{"compound": "the gas-phase reaction Ge(NiPr2)4 → GeH(NiPr2)3 + iPrN=CMe2", "method": "r²SCAN-D4//PBE0-D3(BJ)", "remark": "not checked against measurements", "ΔH_rxn at 298 K [kJ mol⁻¹]": 1.0}
{"compound": "amorphous TiO₂ film surface with an areal OH density of 4.1/nm²", "system": "reaction Hf(OtBu)4 → Hf(OtBu)3* + OtBu* (Hf(OtBu)4 = tetrakis(tert-butoxo)hafnium), 1.46 nm² cell", "method": "r²SCAN+rVV10", "remark": "one patch of a glass that a learned potential made; the product is barely a minimum", "d(Hf–O) of the new bond in the product [Å]": 2.04, "d(O–Ti) of the new bond in the product [Å]": 1.77}
{"compound": "amorphous In-Zn mixed oxide with a molar In-to-Zn ratio of 1:5", "system": "O atom (bonded to 1 In and 3 Zn; 3.27 Å from the defect) at an O vacancy (charge 0; the missing O was bonded to 4 Zn; nearest metals Zn at 1.5 Å, Zn at 1.8 Å, Zn at 2.0 Å, Zn at 2.4 Å and Zn at 3.2 Å)", "method": "r2SCAN", "remark": "not checked against measurements; a learned potential made the glass; with the core hole its sign may differ", "ΔEB(O 1s, initial state) with respect to the pristine-film O average [eV]": -0.21, "initial-state chemical shift of the O 1s XPS binding energy from the same atom's defect-free value [eV]": -0.06}
{"compound": "beta-Ga₂O₃ (C2/m) containing 1.6×10²¹ hydrogen atoms per cubic centimeter in place of 2.78% of its oxygen atoms", "system": "periodic array of neutral dopants, site beside 3 Ga (1 of them tetrahedral), at the undoped r2SCAN lattice, site symmetry m, no spin-orbit coupling", "method": "LAK on r²SCAN geometries", "remark": "the same calculation in HSE06 missed its lab check; another form is close in energy, and other methods may prefer it", "computed band-gap change ΔEg for jellium electron doping of the pure host to the same carrier concentration [eV]": -0.009, "optical gap widening in a charged cell of the undoped host with as many extra electrons and a uniform positive background [eV]": 1.345, "optical effective mass of the undoped host with the same number of electrons added in a jellium background [m_0]": 0.482, "unscreened plasma frequency of the undoped host with the same number of electrons in a jellium background [eV]": 2.13}
{"compound": "CH₃CH* dissociation into CH₂CH* and H* on the Si-terminated C49-TiSi₂(021) surface (a < c < b)", "method": "optB88-vdW//rev-vdW-DF2", "remark": "not checked against measurements", "reaction energy at infinite separation of the adsorbed species [eV]": -0.13}
{"compound": "carbon-doped oxide (SiCOH) with two CH3 for every three Si (amorphous Si₂₇C₁₈O₄₅H₅₄ model)", "system": "reaction Si-O + HF → Si-F + H-O of one molecule with one Si-O bond, at one 1.63 Å bond picked as typical, with the attacked Si bonded to 3 O and 1 C, and the leaving O to 2 Si at an angle of 148° to the bond", "method": "r²SCAN+rVV10", "remark": "not checked against measurements; the glass is a bond-switching model", "energy of the pre-reaction complex relative to the gas-phase molecule and the bare glass [eV]": 0.22}
{"compound": "amorphous Ga-Zn mixed oxide with a molar Ga-to-Zn ratio of 1:1", "system": "O atom (bonded to 1 Ga and 3 Zn; 3.47 Å from the defect) at an O vacancy (charge +2; the missing O was bonded to 2 Ga and 2 Zn; nearest metals Ga at 2.5 Å, Zn at 2.6 Å, Zn at 3.0 Å, Ga at 3.1 Å and Zn at 3.1 Å)", "method": "r2SCAN", "remark": "such values missed their lab check; a learned potential made the glass", "¹⁷O C_Q [MHz]": 2.07, "quadrupolar asymmetry parameter ηQ": 0.21}
{"compound": "bare ruthenium(0001)", "system": "reaction [C5H14NSi]* + HfCp(OMe)3 → OMe* + [C5H14NSi]Hf(C5H5)(OMe)2* (HfCp(OMe)3 = (cyclopentadienyl)trimethoxohafnium) at a full inhibitor layer of (dimethylamino)trimethylsilane (bound by SiMe3(NMe2) → SiC5H14N* + ½ H2; 1.9 per nm²), 1.57 nm² cell, gas at 10 Pa", "method": "transition-state theory on r²SCAN+rVV10", "remark": "not checked against measurements; an unconfirmed saddle; with estimated vibrations", "lg(A/s⁻¹) for the forward reaction of the adsorbed reactant, T = 250 °C": 8.4, "base-10 logarithm of the unimolecular rate constant from the adsorbed state in s⁻¹ at 250 °C": -7.7}
{"compound": "free-standing ZrO₂ slab (parent phase: tetragonal P42/nmc, orientation: (112), cation layers: 8)", "system": "indexed on a 3.6 × 3.6 × 5.2 Å cell, 2×1 cell, bare", "method": "r²SCAN+rVV10", "remark": "this method missed its lab check; it may have no barrier to the lower form; only metastable", "interlayer relaxation between cation layers 1 and 2 relative to the bulk (numbered from the surface, averaged over both faces) [%]": -16.2, "interlayer relaxation between cation layers 2 and 3 relative to the bulk (numbered from the surface, averaged over both faces) [%]": 9.8, "interlayer relaxation between cation layers 3 and 4 relative to the bulk (numbered from the surface, averaged over both faces) [%]": -2.0, "interlayer relaxation between cation layers 4 and 5 relative to the bulk (numbered from the surface, averaged over both faces) [%]": 1.1}
{"compound": "4H-SiC", "space_group": "P63mc", "system": "interstitial Si, 4H polytype, charge 0, Cs symmetry, local vibrational mode: the highest of 4 found about its light atoms, mainly a stretch of C-Si", "method": "HSE06 at r²SCAN's lattice", "remark": "further local modes may be missing", "harmonic vibrational wavenumber [cm-1]": 1038}
{"compound": "the gas-phase dissociative ionization e⁻ + MoCl3(OtBu) → MoCl3⁺ + OtBu + 2 e⁻", "method": "PBE0-D3(BJ)//ωB97X-D3(BJ)", "remark": "not checked against measurements", "thermodynamic threshold (T = 0 K) [eV]": 12.38}
{"compound": "Mo/Cu(111) (single adatom, 3% biaxial tensile strain)", "method": "transition-state theory on PBEsol with r²SCAN+rVV10's prefactor", "remark": "not checked against measurements; only a scale, as the barrier is under 3 kT", "hop frequency per pathway in the easiest direction at 25 °C [s⁻¹]": 6.4e+11, "hop frequency per pathway in the easiest direction at 100 °C [s⁻¹]": 7.4e+11, "hop frequency per pathway in the easiest direction at 250 °C [s⁻¹]": 8.6e+11, "hop frequency per pathway in the easiest direction at 400 °C [s⁻¹]": 9.4e+11}
{"compound": "h-BN", "space_group": "#194", "system": "boron vacancy neighboring a nitrogen vacancy, at the measured lattice, charge -1, spin 1/2, about C2v symmetry, nucleus: N with 3 B at 1.44 to 1.50 Å, 2.48 Å from the atom with the most spin, mean of 2 alike", "method": "DD-PBE0 on HSE06 geometries", "¹⁴N isotropic hyperfine coupling constant [MHz]": 8.86, "¹⁴N dipolar HFCC A_dip (A∥ = A_iso + 2A_dip) [MHz]": 1.27, "¹⁴N nuclear quadrupole coupling constant [MHz]": 0.33, "net unpaired spin inside the atomic Voronoi polyhedron [electrons]": 0.020}
{"compound": "hydrolytic Si–N scission mediated by aqueous HF in a Si(NH₂)₃-N(SiH₃)₂ cluster representing silicon nitride", "system": "3 further explicit waters, etchant at 1 mol/L, associative path", "method": "PBE0-D3(BJ)/SMD//B3LYP-D4", "remark": "this method missed its lab check", "INT6 adduct free energy at 25 °C referenced to infinitely separated reactants [kJ mol⁻¹]": -6.3, "Gibbs energy of the seventh transition state relative to the separated reactants (Si-N breaks, 25 °C) [kJ/mol]": 1.9, "free energy of the product complex with respect to the isolated reactants at 25 °C [kJ mol⁻¹]": -76.6}
{"compound": "gas-phase dissociation BH2(iPr) → BH(iPr) + H", "method": "ωB97M-V//ωB97X-D3(BJ)", "remark": "not checked against measurements", "bond dissociation energy D_0 [eV]": 4.49}
{"compound": "low-density a-InGaZnO₄ model with ρ = 5.24 g·cm⁻³", "system": "In atom (neighbours O at 2.09, 2.11, 2.19, 2.23 and 2.36 Å; nearest metal Ga at 2.90 Å; 2.26 Å from the defect) at an O vacancy (charge +2; the missing O was bonded to 1 In, 1 Ga and 2 Zn; nearest metals In at 2.3 Å, Zn at 2.4 Å, Zn at 2.5 Å, Ga at 2.8 Å and Zn at 3.4 Å)", "method": "r2SCAN", "remark": "such values missed their lab check, which had only other elements; a learned potential made the glass", "¹¹⁵In quadrupolar coupling constant C_Q [MHz]": 287, "quadrupolar asymmetry parameter ηQ": 0.44}
{"compound": "NH₂* → NH* + H* on Rh(111)", "method": "harmonic transition-state theory on rev-vdW-DF2", "remark": "this method missed its lab check on barriers", "log10 kf(200 °C) in s⁻¹": 5.2, "log10 kf(300 °C) in s⁻¹": 6.6, "log10 kf(400 °C) in s⁻¹": 7.6, "log10 of the reverse rate constant in s⁻¹ at 300 °C, per site at unit coverages": 3.1}
{"compound": "α-quartz SiO2", "space_group": "P3221", "system": "Al on Si's site next to C on Si's site, charge +1, spin 1, about C1 symmetry, nucleus: Al with 4 O at 1.68 to 1.81 Å, part of the defect, 3.56 Å from the atom with the most spin", "method": "HSE06", "remark": "the isotropic part lacks core polarization", "smallest-magnitude principal component of A(²⁷Al) [MHz]": -13.0, "²⁷Al principal hyperfine constant Aii (middle in magnitude) [MHz]": -13.4, "aluminum-27 A-tensor principal value with the largest magnitude [MHz]": -14.3}
{"compound": "AlN(10-10) with one NH₂ adsorbed at each top-layer Al site and one H at each top-layer N site", "system": "surface N atom (bonded to H and Al, and to Al of the adsorbate; accepting an H bond from N; 0.2 Å below the adsorbate-free surface's top heavy atom) beside the adsorbed product of the step N-H* + N-AlMe2* → (N)2AlMe* + CH4 (earlier: AlMe3 monomer binds at N-H and loses Me as CH4), coverage 1.08 per nm²", "method": "PBEsol ΔSCF on r²SCAN+rVV10 geometries", "remark": "its lab check passed, but had no case like this; the product may have lower forms", "N 1s BE (vs. E_vac of the adsorbate-free surface, one-point calibration to experiment) [eV]": 400.86, "N 1s core-level shift with respect to the substrate line [eV]": -0.09}
{"compound": "clean (110) surface of molybdenum", "system": "Co atom (bonded to 7 C, and to 4 Mo of the surface) of intact adsorbed CoCp2, coverage 0.89 per nm²", "method": "RPBE ΔSCF on r²SCAN+rVV10 geometries", "remark": "not checked against measurements; partly dissociated, with a bond stretched by over 18%; less sure for a transition metal in a compound", "core-level Co 2p3/2 binding-energy shift (relative to Co bonded to 7 C in gaseous CoCp(CO)2, after adding the adsorbate-free surface's work function) [eV]": -3.33}
{"compound": "near-interface regular In–O bond, a-Al₂O₃ on a-InGaZnO₄", "system": "3.3 Å into the amorphous InGaZnO4 from interface 2, total charge 0, reaction: In-O + HF → In-F + H-O", "method": "HSE06", "remark": "one path at one site in one model; a higher saddle may be missing; more than one step, with one saddle converged; not checked against measurements", "ΔETS vs. neutral site + HF(g) [eV]": 0.21}
{"compound": "amorphous indium gallium zinc oxide with an atomic ratio of In:Ga:Zn = 2:1:1", "system": "O atom (neighbours In at 2.09 Å (which has 5 O), In at 2.11 Å (5 O), In at 2.19 Å (6 O); H at 2.28 Å; 2.28 Å from the defect) at an O vacancy holding two H (charge 0; as two H on metals; the missing O was bonded to 1 In, 1 Ga and 1 Zn; nearest metals Zn at 1.5 Å, Ga at 2.0 Å, In at 2.2 Å, Ga at 2.8 Å and Zn at 3.7 Å)", "method": "HSE06 on r²SCAN geometries", "remark": "such values missed their lab check; a learned potential made the glass; the sign means little, as η is near 1", "¹⁷O C_Q [MHz]": 2.83, "quadrupolar asymmetry parameter ηQ": 0.94}
{"compound": "polar orthorhombic HfO₂ with Ti substituting for 6.25% of the cations", "system": "(111) film at -1% biaxial strain, one quasi-random Hf30Ti2O64 cell, uniform polarization reversal with the polar and spacer layers swapping roles", "method": "PBEsol", "remark": "not checked against measurements", "ferroelectric switching barrier [meV per formula unit]": 71.0, "energy of the switched state relative to the initial state, with the dopant sites unchanged [meV per formula unit]": 0.0, "Ps along c (ΔP/2) [μC/cm²]": 57.2}
{"compound": "H-covered Ge(001)-2×1, with its top layer of Si", "system": "reaction H* + H* → H2(g) (recombinative desorption) with one atom from each of two neighbouring top atoms that aren't dimerised (SiH-H and SiH-H), 2.56 nm² cell", "method": "rev-vdW-DF2//r²SCAN+rVV10", "remark": "not checked against measurements", "energy change of reaction, final state = separated products [eV]": 0.18, "reaction energy with products still adsorbed [eV]": 0.16, "desorption energy of the gaseous product [eV]": 0.02}
{"compound": "gaseous AlCl(NH2)2", "system": "name: diamidochloroaluminium", "method": "ωB97M-V//ωB97X-D3(BJ)", "remark": "not checked against measurements", "adiabatic ionization potential [eV]": 9.45}
{"compound": "amorphous indium gallium zinc oxide with an atomic ratio of In:Ga:Zn = 1:1:2", "system": "O atom (bonded to 3 In; 3.86 Å from the defect) at interstitial H (charge +1; as a hydroxyl; nearest metals Zn at 2.3 Å, In at 2.5 Å, Zn at 2.6 Å, In at 2.7 Å and Zn at 3.2 Å)", "method": "LAK on r²SCAN geometries", "remark": "such values missed their lab check; a learned potential made the glass", "¹⁷O C_Q [MHz]": 4.96}
{"compound": "atomic N adsorbed on Ni(111)", "method": "rev-vdW-DF2", "remark": "this method missed its lab check", "reaction energy of formation from gaseous NH₃ and gaseous H₂ [eV]": 0.58}
{"compound": "hydroxylated α-Al2O3(0001), with 15.3 bridging OH per nm²", "system": "band of the O-H stretch of OH bonded to two Al (the higher in wavenumber of 2 such; 2 modes per cell) at the reacting site before the step O-H* + SiH2Cl2 → O-SiH2Cl* + HCl, 1.4 nm² cell", "method": "PBEsol", "remark": "such values missed their lab check in r2SCAN+rVV10", "intensity-weighted mean harmonic frequency [cm-1]": 3757}
{"compound": "β-Si₃N₄(0001) terminated with 6.0 NH₂ and 6.0 NH groups per nm²", "system": "reaction N-Si(SiCl3)Cl2* + NH3 → N-Si(SiCl3)Cl(NH2)* + HCl (co-reactant's ligand exchange; following N-H* + Si2Cl6 → N-Si(SiCl3)Cl2* + HCl; the grafted Si is bonded to one NH of the surface; SiCl3 = trichlorosilyl), 1.50 nm² cell", "method": "transition-state theory on RPBE//r²SCAN+rVV10", "remark": "r2SCAN+rVV10 missed its lab check on barriers; the products lie above the transition state; the saddle may be that of another motion", "log10 of the reaction rate per free site in s⁻¹ from the gas at 1 Torr and 100 °C": -5.7, "log10 of the reaction rate per free site in s⁻¹ from the gas at 1 Torr and 200 °C": -3.9, "log10 of the reaction rate per free site in s⁻¹ from the gas at 1 Torr and 300 °C": -2.7, "log10 of the reaction rate per free site in s⁻¹ from the gas at 1 Torr and 400 °C": -1.9}
{"compound": "HfSiO₄", "space_group": "#141", "system": "phosphorus substituting for silicon neighboring an oxygen vacancy, in its lowest form at each charge", "method": "r2SCAN", "remark": "not checked against measurements", "lowest of the three principal elastic dipole components, charge +1, Fermi level pinned to the VBM (positive = lattice dilation) [eV]": -10.0, "intermediate principal value of the force dipole tensor (elastic dipole, positive for dilation of the crystal) in the +1 charge state, EF at the valence band top [eV]": -5.6, "largest elastic dipole eigenvalue at charge +1, Fermi energy at the valence-band maximum (positive if the lattice expands) [eV]": -3.2}
{"compound": "gas-phase reaction SiH3(OEt) → SiH3 + OEt", "method": "CCSD(T)//PBE0-D3(BJ)", "remark": "not checked against measurements", "bond dissociation energy at 298 K (as an enthalpy) [kJ mol⁻¹]": 463.6}
{"compound": "bilayer of α-In2Se3-type Ga2S3 (fourfold side down) in AbBcA BaAcB stacking", "system": "sites lettered from the bottom, anions in capitals", "method": "r²SCAN+rVV10", "remark": "not checked against measurements", "change in electrostatic potential from the bottom vacuum to the top vacuum [mV]": -3138.1, "interlayer charge transfer (electrons moved from the lower to the upper layer) [×10¹² cm⁻²]": -1.65}